DFT results

SiF2* → SiF* + F* step on the Si-terminated IrSi(011) slab (axes b < a < c); r2SCAN+rVV10//rev-vdW-DF2 (remark: not checked against measurements); ΔrE for separately adsorbed species: 0.20 eV
β-ZrF4(100), ligand transfer F* + BCl3 → Cl* + BFCl2, which hands Cl to a top Zr atom (originally bonded to 6 F; already with 2 Cl in place of as many F), 1.54 nm² cell; rev-vdW-DF2//r2SCAN+rVV10 (remark: not checked against measurements; other bonds change too); energy of the separated products relative to the separated reactants: -0.31 eV
cyclo[CH2CH2CH2CHCHCH]* → chd* + H* on Rh(111), chd: 1,3-cyclohexadiene; rev-vdW-DF2 (remark: not checked against measurements); ΔrE for separately adsorbed species: -0.23 eV
Cl-terminated Si(100)-(2×1), one Cl per dimer atom, etch step (*Si)2(*SiCl)SiCl + Cl(g) → (*Si)(*SiCl)SiCl2 + *Si• (Cl• breaking the Si-Si back bond), simulation cell with a 1.18 nm² cross-section parallel to the surface; rev-vdW-DF2//r2SCAN+rVV10 (remark: not checked against measurements; its electronic state is in doubt; other bonds change too; without the halogen atom's spin-orbit coupling); energy of reaction, separated reactants to product: -1.44 eV
Cu2O(100) with 5.6 bridging OH per nm² (a model of copper's native oxide), reaction [C2H3O2]* + Ru(EtCp)2 → EtCp* + [C2H3O2]Ru(EtCp)* (Ru(EtCp)2 = bis(ethylcyclopentadienyl)ruthenium) at a full inhibitor layer of acetic acid (bound by AcOH + OH* → C2H3O2* + H2O; 5.6 per nm²), 1.43 nm² cell; HSE06-D3(BJ)//r2SCAN+rVV10 (remark: not checked against measurements; a surface atom is drawn up, over an unknown barrier); reaction energy with the products still adsorbed, referenced to the separated reactants: 3.82 eV
methylated amorphous SiO2 with 2.8 Si-CH3/nm² and 1.4 OH/nm² (model of SiOCH), reaction Ru(tmm)(CO)3 → Ru(tmm)(CO)2* + CO (Ru(tmm)(CO)3 = tricarbonyl(trimethylenemethane)ruthenium) at a full inhibitor layer of HCOOH (bound by HCOOH + OH* → CHO2* + H2O; 1.4 per nm²), cell footprint 1.45 nm²; optB88-vdW//r2SCAN+rVV10 (remark: not checked against measurements; one patch of a glass that a learned potential made; the slab may have a lower form); reaction energy with the products still adsorbed, referenced to the separated reactants: 0.68 eV; reaction energy to the fully separated products, referenced to the separated reactants: 0.99 eV
elementary step cyclo[CCCH2CH2CHCHCH2CH2]* + O* -> cyclo[CCCH2CH2CHCHCH2CH]* + OH* on the Ru(0001) surface; r2SCAN+rVV10//rev-vdW-DF2 (remark: not checked against measurements); ΔrE for separately adsorbed species: 0.45 eV
clean Pt(111), reaction Mo(MeCp)(CO)2(NO) → Mo(MeCp)(CO)(NO)* + CO* (Mo(MeCp)(CO)2(NO) = dicarbonyl(methylcyclopentadienyl)(nitrosyl)molybdenum), cell footprint 1.07 nm²; optB88-vdW//r2SCAN+rVV10 (remark: not checked against measurements; its electronic state is in doubt); reaction energy from the separated reactants to the adsorbed products, with the surface annealed: -3.72 eV
CHOH(a) → HCO(a) + H(a) on the Si-terminated (112) face of the tetragonal polymorph of MoSi2; RPBE//rev-vdW-DF2 (remark: not checked against measurements; the surface itself rearranges); ΔrE for separately adsorbed species: -0.49 eV
CHCHC(O)CHCCHC* fragmentation step giving CCHCCHCO* + C2H2* on an Ni(111) slab; RPBE//rev-vdW-DF2 (remark: not checked against measurements); ΔrE for separately adsorbed species: -0.41 eV
SiCH3* dissociation to CH3* + Si* at the (110) surface of molybdenum; optB88-vdW//rev-vdW-DF2 (remark: not checked against measurements); ΔrE for separately adsorbed species: 0.03 eV
splitting of surface-bound Co(CH2CHCH2) into surface-bound Co(CH2CHCH) and H on the Co/Si-terminated (100) face of CoSi already carrying 15.4 adsorbed silicon atoms per square nanometer, 1.17 nm² of surface per periodic cell; RPBE//rev-vdW-DF2 (remark: this method puts whole depositions too far uphill; the surface itself rearranges; the layer rearranges into a higher form than its reference, and a lower one may exist); ΔrE for separately adsorbed species: 0.13 eV
hydroxylated m-HfO2(-111) with 2.3 terminal and 2.3 bridging OH plus 2.3 H2O per nm², etch step *Hf + *OH + HF(g) + HF(g) → *Hf-F + HF(g) + H2O(g) (HF turning OH into H2O, with a second HF as the proton's relay), simulation cell with a 1.31 nm² cross-section parallel to the surface; HSE06-D3(BJ)//r2SCAN+rVV10 (remark: not checked against measurements; the product is barely a minimum); energy of reaction from the isolated reactants to the adsorbed products, without desorption: -2.26 eV
amorphous Si3N4 with 4.3 NH2 and 4.3 NH per nm², reaction tBuCOOH → O2CtBu* + H* (by O-H scission, opening one of the surface's Si-N bonds; tBuCOOH = pivalic acid), 1.16 nm² cell; r2SCAN+rVV10 (remark: not checked against measurements; its edge-sharing tetrahedra may be unusually reactive; one patch of a glass that a learned potential made; the slab has a lower form); reaction energy with the products still adsorbed, referenced to the separated reactants: -1.42 eV
the reaction (Cp)* → cyclo[CCHCHCHCH]* + H* on Al-terminated θ-CuAl2(001); optB88-vdW//rev-vdW-DF2 (remark: not checked against measurements); ΔrE for separately adsorbed species: -0.06 eV
Al–F scission in adsorbed Al(N(CH3)2)2F yielding surface-bound Al(N(CH3)2)2 and F fragments on Al-terminated γ-TiAl(110); rev-vdW-DF2 (remark: this method puts whole depositions too far uphill); ΔrE for separately adsorbed species: 0.48 eV